When an O atom (bonded to 1 Ga and 3 Zn at 1.83 to 2.30 Å) in amorphous InGaZnO$_{4}$ generated with a cooling rate of 3 K/ps (sample 8, generated by quenching, no defect introduced) is calculated with HSE06 on r²SCAN geometries (remark: such values missed their lab check; a learned potential made the glass), the ¹⁷O C_Q is 3.16 MHz.